According to rev-vdW-DF2, Sb substituting for one Rh atom 0.7 Å beneath the stepped Rh(211) surface (remark: this method missed its lab check on pure metals) has a substitution energy (Sb taken from gaseous SbH3 minus 3/2 H2, Rh returned to solid Rh) of -3.44 eV and a segregation energy (from the like site 4.5 Å deep, negative if this site is favored) of -1.85 eV.

According to rev-vdW-DF2, Sn replacing one Si atom in the outermost atomic layer of the Si-terminated (112) surface of tetragonal MoSi2 (remark: this method missed its lab check on pure metals) has a substitution energy (Sn taken from solid α-Sn, Si returned to solid Si) of -0.48 eV and a segregation energy (from the like site 4.4 Å deep, negative if this site is favored) of -2.26 eV.